Computed values

the gas-phase dissociative ionization e⁻ + AgCl(PH3) → Ag(PH3)⁺ + Cl + 2 e⁻ by r²SCAN-D4//ωB97X-D3(BJ) (remark: not checked against measurements) => 0 K thermochemical threshold energy 10.34 eV
an O vacancy near the interface of Al2O3 on GaN(0001), 1.1 Å into the amorphous Al2O3 from interface 2, the N face, (000-1), of GaN against Al2O3, at a site bonded to 3 Al, Fermi level at the VBM of GaN, against O2 molecules by HISS (remark: one site in one model; not checked against measurements) => formation energy of the defect with charge q = +1 4.56 eV
Si(111), with one H on each top Si atom, etch step (*Si)GeHCl2 + H2O(g) → *SiH + GeHCl2(OH)(g) (H2O breaking the last Ge-Si back bond), 1.15 nm² cell by RPBE//r²SCAN+rVV10 (remark: not checked against measurements) => adsorption energy E_ads before reaction (negative = exothermic) 0.01 eV, relative energy of the separated products (separated reactants = 0) -0.11 eV, energy change on forming the adsorbed products from the separated reactants 0.05 eV, desorption energy of the gas-phase product -0.17 eV
alpha-quartz SiO2 (P3_221, #154), Ag interstitial, total magnetization (μB): 1 for q = 0, 0 for q = -1, metastable minimum for q = -1 by HISS (remark: one charge is never the lowest (negative U); such values missed their lab check) => Eem for electron capture at q = 0 (vertical, if radiative) 0.72 eV, Franck-Condon photoionization energy for electron release from charge -1 3.69 eV, classical (Franck-Condon) emission energy for radiative hole capture at charge -1 5.29 eV, vertical photoionization energy for hole emission from charge state 0 8.25 eV
one Pb atom on free-standing monolayer 1H-WSe2 with one Se vacancy in the upper face by HSE06+rVV10 on r²SCAN+rVV10 geometries (remark: not checked against measurements) => through-layer migration barrier for an atom landing on the upper face, relative to its landing site 7.15 eV, through-sheet diffusion barrier from below, starting at the landing site 4.71 eV
TiO2 in the anatase structure, (001) film at +3% biaxial strain, space group P41212, the ideal anatase cell's axes a ≤ b, single domain at 0 K and fixed strain by r²SCAN+rVV10 with PBEsol's Born charges and ε∞ (remark: this method missed its lab check) => effective dielectric constant perpendicular to the film plane over a ±1 MV/cm field range 39.3, field-induced polarization perpendicular to the film at 1 MV/cm 3.39 μC cm⁻², volumetric energy storage density (ESD) at 1 MV/cm applied across the film thickness 1.69 J/cm³
B-Ta2O5 (C2/c, #15), Ru interstitial by r2SCAN meta-GGA => Bader charge on Ru for defect charge state q = +6 2.25 e, Bader charge on Ru for defect charge state q = +5 2.13 e, Bader charge on Ru for defect charge state q = +4 1.85 e, Bader charge on Ru for defect charge state q = +3 1.54 e, Bader charge on Ru for defect charge state q = +2 1.22 e, Bader charge on Ru for defect charge state q = 0 0.68 e
Zn2SnO4 (P4122), interstitial Na, in the growth that favours it most, with chemical potentials relative to the elements of -1.57 eV for Na by r²SCAN with HSE06 band edges (remark: a lower state may be missing; not checked against measurements) => E_form at the VBM (q = +1) -0.99 eV, defect formation enthalpy with the Fermi energy at midgap 0.64 eV
an isolated pair of neutral K and Lu atoms, lowest electronic state found, spin-unrestricted by scalar-relativistic r²SCAN (remark: spin-contaminated, so the true ground state's may differ) => net unpaired electron count at an internuclear distance of 1.1 Å 0.00, net unpaired electron count at an internuclear distance of 1.2 Å 0.00, net unpaired electron count at an internuclear distance of 1.3 Å 0.00, net unpaired electron count at an internuclear distance of 1.4 Å 0.00
clean (0001) surface of ruthenium, tris(dimethylamino)silane adsorbed on a full inhibitor layer of (dimethylamino)trimethylsilane (bound by SiMe3(NMe2) → SiC5H14N* + ½ H2; 1.9 per nm²), less one molecule per cell,, 1.57 nm² slab cell, gas phase at 10 Pa by transition-state theory on optB88-vdW//r²SCAN+rVV10 (remark: not checked against measurements; with estimated vibrations) => log10 of the fractional coverage of physisorbed or chemisorbed intact molecules in equilibrium with the gas at 250 °C, not counting reactions -2.2
amorphous InGaZnO4 of low density (4.75 g/cm³), O atom (bonded to 2 Ga and 1 Zn; 2.77 Å from the defect) at an O vacancy holding one H (charge -1; as H on metal; the missing O was bonded to 1 Ga and 3 Zn; nearest metals Ga at 1.7 Å, Zn at 1.8 Å, Zn at 2.1 Å, Ga at 3.7 Å and In at 3.7 Å) by HSE06 on r²SCAN geometries (remark: such values missed their lab check; a learned potential made the glass; it may ionize in a larger cell; metals trap two of the electrons, and in HSE06 such forms are almost never as stable as charge +1) => oxygen-17 quadrupolar coupling C_Q -5.10 MHz
fluorinated (111) facet of bixbyite In2O3 carrying 3.4 F per square nanometre, reaction In* + 3 F* + Ga(NMe2)3(g) → In vacancy + InF2(NMe2)(g) + GaF(NMe2)2(g) at a top In atom (originally bonded to 3 O and 3 F), 1.78 nm² supercell by HSE06-D3(BJ)//r²SCAN+rVV10 (remark: r2SCAN+rVV10 missed its lab check on which materials etch) => ΔE_rxn per atom removed (overall reaction) 5.81 eV
gas-phase electron-impact dissociative ionization AuO + e⁻ → O⁺ + Au + 2e⁻ by PBE0-D3(BJ)//ωB97X-D3(BJ) (remark: not checked against measurements; includes a large, rough spin-orbit shift) => 0 K thermochemical threshold energy 16.03 eV
Pt5Al3 (Pbam), r2SCAN structure, axes c < a < b by LAK + Boltzmann transport with a constant mean free path (remark: the same calculation in r2SCAN missed its lab check) => ordinary Hall effect (OHE) coefficient in a weak a-axis magnetic field at 295 K (negative for electrons) -8.49 ×10⁻¹⁰ m³/C, weak-field ordinary Hall coefficient at 295 K with the magnetic field along the b axis -4.91 ×10⁻¹⁰ m³/C, ordinary Hall coefficient R0 in the low-field limit (T = 295 K, H ∥ c, negative for electrons) -3.39 ×10⁻¹⁰ m³/C, direction-averaged initial slope dρ_H/dB of the ordinary Hall resistivity at 295 K (negative if electron-like) -5.60 ×10⁻¹⁰ m³/C
cubic rocksalt (B1) GaN with 25% erbium substitution on the cation sublattice, unstressed, disorder represented by a single Ga36Er12N48 quasirandom cell by r²SCAN+rVV10 => effective coordination number of Ga 4.9, mean interatomic distance from Ga to its bonded neighbors 2.081 angstrom, effective coordination number of Er 5.7, mean interatomic distance from Er to its bonded neighbors 2.329 angstrom, effective coordination number of N 4.7, mean interatomic distance from N to its bonded neighbors 2.122 angstrom
gaseous GaCl(NH2)2, name: diamidochlorogallium by ωB97M-V//ωB97X-D3(BJ) => proportion of N 2p character in the vertically ionised molecular orbital 98 %, hole-orbital RMS radius (vertical ionisation) 1.9 angstrom
HI/Si-terminated TaSi2(10-12) with an I precoverage of 6.5 nm⁻², supercell area of 1.53 nm² by RPBE//rev-vdW-DF2 (remark: the same calculation in rev-vdW-DF2 missed its lab check on clean surfaces; the surface itself rearranges; an adsorbed state may be short-lived; the search may have missed a lower arrangement of the layer) => ΔE_ads (negative for stable adsorption) 0.07 eV, shift in adsorption energy vs. the clean surface (positive if weaker) 0.03 eV
polar orthorhombic (Pca21) ZrO2 with Ce on 6.25% of the cation sites, (001) film at -3% biaxial strain, one quasi-random Zr30Ce2O64 cell, uniform polarization reversal with oxygen crossing the cation planes, through Pbcm by GGA-PBEsol (remark: the same calculation in r2SCAN+rVV10 missed its lab check; real films switch at far lower fields) => intrinsic coercive field from max. dE/dP along the path, forward switching 15.2 MV/cm, Ec (intrinsic, max. path slope, backward) 15.1 MV/cm
rutile TiO2 supercell (8 formula units) containing 1 oxygen vacancy and 2 Y substituting for Ti, lowest-energy site configuration examined, film of (110) orientation biaxially strained to -2%, P1 space group, axes as in ideal rutile with b ≥ a by r²SCAN+rVV10 (remark: not checked against measurements; for one orientation of the dopants) => unit cell parameter a 4.759 angstrom, unit cell parameter b 4.769 angstrom, unit-cell dimension c 3.080 angstrom, Vf.u. 34.56 Å³, max. cell-angle deviation from 90° 8.5 °
gas-phase dissociative ionization e⁻ + Rh(MeCp) → Rh + MeCp⁺ + 2 e⁻ by r²SCAN-D4//ωB97X-D3(BJ) (remark: not checked against measurements; a ground state's spin is unsure; an atom's spin-orbit lowering may be too small) => 0 K thermochemical threshold energy 10.86 eV
perovskite SrHfO3 with 1 La for Sr and 1 N for O in 8 formula units, lowest arrangement found, stress-free, space group Pm by HSE06 on r²SCAN+rVV10 geometries (remark: not checked against measurements) => calculated VBM–CBM gap 4.6 eV
β-Si3N4(0001) with 6.0 NH2 and 6.0 NH per nm², F atom (in a molecule with no bond to the surface; bonded to H; accepting an H bond from N, donating an H bond to N) of intact adsorbed HF, coverage 0.67 per nm² by r²SCAN ΔSCF on r²SCAN+rVV10 geometries (remark: its lab check passed, but had no case like this) => F 1s core ionization energy (relative to the vacuum level of the surface with no adsorbate, calibrated using one experimental peak) 688.95 eV
bare Cu(111), trichloro(cyclopentadienyl)hafnium adsorbed on a full inhibitor layer of butanethiol (bound by BuSH → C4H9S* + ½ H2; 6.1 per nm²), less one molecule per cell,, 1.48 nm² cell by r²SCAN+rVV10 (remark: not checked against measurements) => E_ads of the molecule (negative = bound) -0.58 eV
monoclinic HfO2 (P21/c), S on O's site, charge +1, spin 1/2, on the O site with 3 Hf at a mean 2.08 Å, about C1 symmetry, nucleus: Hf with 6 O at 2.06 to 2.17 Å and 1 S at 2.44 Å, 2.44 Å from the atom with the most spin by DD-PBE0 on HSE06 geometries (remark: this charge is never the stable one) => spin-up minus spin-down electron count in the atom's Voronoi cell -0.002 electrons
single gas-phase pair of neutral Ru and Tl atoms, lowest-energy state found, with respect to the isolated atoms by scalar-relativistic PBE0 (remark: not checked against measurements) => pair potential V(r) at r = 0.4 Å 8023.1 eV, pair potential V(r) at r = 0.45 Å 5593.9 eV, pair potential V(r) at r = 0.5 Å 4011.6 eV, pair potential V(r) at r = 0.6 Å 2215.4 eV, pair potential V(r) at r = 0.7 Å 1282.5 eV, pair potential V(r) at r = 0.8 Å 755.3 eV
gaseous TaHCl, name: chlorohydridotantalum by ωB97M-V//ωB97X-D3(BJ) (remark: not checked against measurements; a ground state's spin is unsure) => ionisation energy (vertical) 7.73 eV, adiabatic ionisation energy 7.44 eV, vertical first electron affinity 1.28 eV, adiabatic electron affinity 1.48 eV, vertical photodetachment energy of the anion 1.69 eV
NiAl (Pm-3m, #221), substitutional Ga on the Al site by RPBE + defect scattering theory (remark: not checked against measurements) => residual resistivity per atomic percent in the dilute limit 0.101 μΩ cm per at.%
an isolated pair of neutral Fe and Mo atoms, lowest electronic state found, head-on collision, by centre-of-mass energy by scalar-relativistic ωB97M-V (remark: not checked against measurements) => turning-point distance for a collision energy of 1 eV 1.820 angstrom, turning-point distance for a collision energy of 3 eV 1.583 angstrom, turning-point distance for a collision energy of 10 eV 1.393 angstrom, turning-point distance for a collision energy of 30 eV 1.215 angstrom, turning-point distance for a collision energy of 100 eV 0.995 angstrom, turning-point distance for a collision energy of 300 eV 0.795 angstrom
AlN, substitutional P on the N site, charge +1, spin 1/2, about C3v symmetry, nucleus: N with 4 Al at 1.85 to 1.91 Å, 3.11 Å from the atom with the most spin, mean of 3 alike by PBEsol on HSE06 geometries => a_iso(¹⁴N) 4.94 MHz, nitrogen-14 anisotropic hyperfine parameter (A∥ − a)/2 3.62 MHz, ¹⁴N NQCC -0.23 MHz, spin-up minus spin-down electron count in the atom's Voronoi cell 0.070 electrons
vapor-phase H2 addition to MoOCl3 producing MoH(OH)Cl3 by PW6B95-D3(BJ)//ωB97X-D3(BJ) (remark: not checked against measurements) => doublet TS enthalpy relative to isolated reactants (T = 298 K) 160.3 kJ/mol
monoclinic ZrO2, oxygen monovacancy (V_O), O site, CN = 4, q = +2, N_def = 1e20 cm^-3, no phonon-carrier scattering, directional avg. by PBEsol (partly with r²SCAN force constants) + T-matrix and Boltzmann transport (remark: the same calculation in r2SCAN missed its lab check on dopants that give free carriers; the defect's scattering is probably a little low; the host's anharmonic force constants fit less well than usual; a lower structure may have been missed; this charge state may not be the stable one) => phonon thermal conductivity kph at 300 K for a Casimir length of 20 nm 4.46 W/m·K, phonon thermal conductivity kph at 300 K for a Casimir length of 100 nm 6.31 W/m·K, phonon thermal conductivity kph at 300 K for a Casimir length of 1000 nm 8.22 W/m·K
CH3NH2 adsorbed on Mo(111) by detailed balance with unit sticking on optB88-vdW//rev-vdW-DF2 (remark: the same calculation in rev-vdW-DF2 missed its lab check on binding energies) => log10 of the rate constant for desorption in s⁻¹ at 200 °C 3.2, log10 of the rate constant for desorption in s⁻¹ at 300 °C 5.3, log10 of the rate constant for desorption in s⁻¹ at 400 °C 6.8